{"formula": "oxammite ((NH4)2C2O4·H2O)", "xc": "r2SCAN + spin-orbit coupling", "spin-splitting energy ΔE (VB) [meV]": 0.00, "conduction-band spin splitting [meV]": 0.00}
{"formula": "FeNiAu2", "sg": "P4mm", "xc": "r2SCAN", "magnetization M [μB/atom]": 0.97}